ωB97M-V/SMD//B3LYP-D4 predicts that the second intermediate in the aqueous cleavage of the Zr-O bond of Zr(OH)3-OZr(OH)3 (a cluster model of ZrO2) by acetic acid (3 further explicit waters, etchant at 1 mol/L, a path on which the metal first binds the new group; at this point: with the bond whole and a new group other than water on the metal) has a bond order (Wiberg) of the Zr–O linkage to the departing fragment of 0.20, an intrinsic atomic orbital (IAO) charge on the Zr center of 1.73 e and a leaving-oxygen IAO charge of -0.70 e.